DFT results

[r²SCAN+rVV10] H/GaN(10-10) with 18.3 H atoms nm⁻² adsorbed on the originally clean surface, simulation cell with a 0.99 nm² cross-section parallel to the surface (remark: a rebuilt layer, which a real surface needn't reach; from a provisional projection): mean H-N ICOHP (added H bonded to 1 N) = -8.98 eV, mean H-N bond order ICOBI (added H bonded to 1 N) = 0.85